First-principles data

DFT-r2SCAN predicts that neutral K_i in WAs2 in C2/m, no. 12 (36 atoms/cell) has a maximum host-atom displacement Δr_max of 0.385 Å. DFT-HSE06 gives Au_Rh (site 2 of 3) in Sr2Rh4InAs3 in C222, no. 21 (site fraction 1/12) a density of states within about 0.4 eV of the Fermi energy of 0.430 states/eV per atom. DFT-PBEsol predicts that Hf2Ti2N3 in C2/m has a formation enthalpy of -1.74 eV atom⁻¹. DFT-HSE06 predicts that the (010) surface of Ca2SiO4 in C2/c (11.0 Å film) has an average nearest-neighbor distance ⟨dNN⟩ of 1.831 Å, a film thickness measured between the outermost atomic centers of 9.876 Å and a separation of the closest pair of atoms of 1.620 Å. DFT-r2SCAN gives the (010) ordered Sc0.25In0.25Ga0.5N surface in C2/m, no. 12 (slab thickness = 6.3 Å) an average nearest-neighbor distance ⟨dNN⟩ of 1.996 Å, a film thickness measured between the outermost atomic centers of 5.129 Å and a separation of the closest pair of atoms of 1.927 Å. HSEsol gives a 2D sheet of MgMn2O8 in P-3m1, no. 164 (2 ML) a calculated smallest direct gap of 2.915 eV and a hole effective mass mh* harmonically averaged over directions of 1.907 m0. DFT-HSE06 predicts that neutral V_Ti (site 2 of 2) in Ti3Ir2NiInAl2 in Amm2, no. 38 (27-atom simulation cell, with respect to the elemental phases) (remark: doubtful: it includes the strain energy of another functional's geometry) has an E_f of 3.79 eV. optPBE-vdW predicts that Mo_Sc (site 1 of 3) in Sc5HfN6 in C2/m, no. 12 (site fraction 1/15) has a density of states within about 0.4 eV of the Fermi energy of 0.166 states/eV per atom. DFT-PBEsol gives the (11-20) Ba2AuN surface in R-3m, no. 166 (slab thickness = 6.0 Å) a surface energy γ of 0.57 J/m². DFT-PBEsol gives the (110) W5Mo surface in C2/m, no. 12 (slab thickness = 9.0 Å) a density of states within about 0.2 eV of the Fermi energy of 0.783 states/eV per atom. DFT-PBEsol gives the (11-20) ScAgGa surface in P63/mmc, no. 194 (slab thickness = 4.4 Å) a surface energy γ of 1.37 J/m². DFT-HSE06 gives the (110) K2PdF4 surface in C2/m, no. 12 (slab thickness = 15.0 Å) an IP of 5.95 eV. DFT (LDA) gives AgInBi in Immm, no. 71 (remark: doubtful: it includes the strain energy of another functional's geometry) a formation enthalpy of 0.05 eV atom⁻¹. DFT-HSE06 gives Ga substituting for Zn in Ca2MgZn3 in R-3m (1 in 12) a density of states within about 0.4 eV of the Fermi energy of 0.478 states/eV per atom. DFT-r2SCAN gives the (010) surface of InAl2Sb3 in Imm2 (6.7 Å film) a surface energy γ of 0.65 J/m². DFT-r2SCAN gives Sb_Sn (next to 2 Bi, 6 Sc and 4 Sn) in Sc2Sn3Bi in I41/amd, no. 141 (site fraction 1/12) a substitution energy of -0.22 eV. MACE-MPA-0 (machine-learned potential) gives Cu4PdO8 in F-43m, no. 216 a formation enthalpy of -0.36 eV atom⁻¹. DFT-HSE06 predicts that the (10-10) surface of LaIrSb in P-62m (12.9 Å film) has a calculated bandgap of 0.00 eV. DFT-HSE06 gives the (11-20) NbCu2 surface in P6/mmm, no. 191 (slab thickness = 6.4 Å) (remark: doubtful: it includes the strain energy of another functional's geometry) a surface energy γ of 2.20 J/m². r²SCAN+rVV10 gives I_Te in ordered CdS0.4Se0.4Te0.2 in Cm, no. 8 (site fraction 1/4) (remark: doubtful: it includes the strain energy of another functional's geometry) a substitution energy of 0.48 eV. DFT-HSE06 predicts that the (10-10) Y3PdAl5 surface in P-62m, no. 189 (slab thickness = 12.1 Å) has a density of states within about 0.2 eV of the Fermi energy of 0.521 states/eV per atom. r²SCAN+rVV10 gives Ge2Te in P21/m, no. 11 a cell volume per atom of 27.7 Å³ per atom. PBEsol+DMFT gives La3Rh2Ga3 in P-62m, no. 189 a max. long-lived d moment (PM state) of 0.037 μ_B, a largest unscreened (instantaneous) d-shell local moment of 1.182 μ_B and a quasiparticle mass enhancement of 1.026. vdW-DF-cx gives Hf_Ti in TiRu2NiAl2 in P4mm, no. 99 (site fraction 1/4) a density of states within about 0.4 eV of the Fermi energy of 0.421 states/eV per atom.